First-principles data

Calculations on (CH3)3CNH2(ads) → CH3C(CH2)(CH3)NH2(ads) + H(ads) on Ru(0001) with 1.3 nm⁻² of preadsorbed hexafluoroacetylacetonate (1.59 nm² cell, hfac: hexafluoroacetylacetonate) with harmonic transition-state theory on r2SCAN+rVV10//rev-vdW-DF2 (remark: the same calculation in rev-vdW-DF2 missed its lab check on clean surfaces' barriers; any barrier to entering the layer is left out; may be too fast, as any rise to the separated fragments isn't counted) yield a log₁₀ of the reaction probability per gas-surface collision at 300 °C, without blocking by the layer of 0.0.